* Cu₂TiSe₃ [C2/m], N substitutional on Se (N_{Se}), site multiplicity 4, Wyckoff letter i, coordinates 0.09, 0, 0.84: r2SCAN with HSE06 band edges (−/0) defect level above the top of the valence band 0.03 eV, (−/0) defect level below the bottom of the conduction band 0.81 eV
* Na2Ga2GeO6 [C2/m], N on O's site, site 4i at 0.25 0 0.31: DD-RSH-CAM (0/+) defect level above the top of the valence band 2.33 eV, (0/+) defect level below the bottom of the conduction band 4.85 eV, (−/0) defect level above the top of the valence band 3.78 eV, (−/0) defect level below the bottom of the conduction band 3.39 eV